Simulation summary

Within r2SCAN meta-GGA, the (101) surface of CuMg7O8 [P4/mmm] (ending in Mg2O2 over Mg2O2 and CuMgO2) is found to have a work function of 3.63 eV.
the (100) orthorhombic Ba2CrO4 surface [No. 62] (O (out of BaO) termination above Ba (out of BaO) and Ba, from the bulk band edges) was studied in r2SCAN+U, where its CBM depth below vacuum equals 0.91 eV.